- ZnAuAg₃ in P1: PET-MAD-S 1.6 (machine-learned potential) cell volume per atom 16.8 Å³/atom
- PdPtSi in P4/nmm: r²SCAN cell volume per atom 15.4 Å³/atom
- ScHfCoNi in F-43m, shear strain of +3.38% between the [001] and [110] directions: TASK calculated bandgap 0.00 eV
- Zr2FeZn3 in P63/mmc: MACE-MPA-0 (machine-learned potential) min. optical phonon freq. at Γ (imag. as negative) 91.90 1/cm
- C₈H₆N₂O₂Te₄ in P-1, at p = 2 GPa: TASK average DOS within approximately ±0.4 eV of the Fermi level 0.052 states/eV per atom
- indium(II) telluride, 2D slab: HSE06@PBE electron affinity 3.69 eV
- Mg₃Cd₃S₄Se₂ in P3m1, ε_biax = -3% in the (0001) plane: PET-OMat-S (machine-learned potential) total energy per atom referenced to zero strain 12.56 meV atom⁻¹, half-trace of the in-plane stress tensor (compression negative) -2.672 GPa
- AuHg₂GaSe₃S in Cm: PBEsol ΔHf -0.25 eV/atom
- ScNi₂ in Fd-3m, at p = 5 GPa: r²SCAN min. optical phonon freq. at Γ (imag. as negative) 122.4 1/cm
- corundum-type V2O3 in R-3c, +1.12% shear strain between [0001] and [11-20]: PBEsol (remark: doubtful) total energy per atom referenced to zero strain 0.616 meV atom⁻¹, shearing stress (τ) 1.853 GPa
- SrCaNb₂O₆ in Pmn2₁, +2.25% axial strain along [010] at fixed cross-section: r²SCAN calculated bandgap 0.00 eV
- Cd₂Mg₈Se₃STe₆ in Pm: SCAN0 calculated bandgap 2.81 eV